DFT results

- wurtzite AlN in P63mc, (11-20) surface, 9.3 Å film: PBEsol ionisation energy 5.9 eV [lab value: AlN (P63mc): ionisation energy 9.5 eV (air-exposed epitaxial film, unchanged after sputter and anneal, synchrotron ARUPS)]
- ordered Sb2S1.5Se0.5Te, 2D slab: PBE (remark: doubtful) ionisation energy 5.1 eV
- B1 LiCl, (110) facet, 7.2 Å thick layer: PBE ionisation energy 6.9 eV
- zinc-blende CdSe, (110) facet, 10.9 Å thick layer: r2SCAN ionisation energy 5.9 eV [lab value: CdSe (wurtzite, P63mc): ionisation energy 6.62 eV ((110) face, photothreshold)]
- rock-salt SrO, (110) facet, 5.4 Å thick layer: r2SCAN ionisation energy 2.9 eV
- tetragonal Ca3BN3 in #123, (110) facet, 12.6 Å thick layer: revPBE ionisation energy 2.2 eV
- rhombohedral Tl2O in #166, 2D slab, 4-layer: PBE+D3(BJ) ionisation energy 4.6 eV
- tetragonal GeSi5 in #119, (100) facet, 7.8 Å slab, dangling bonds saturated with H: PBE ionisation energy 4.7 eV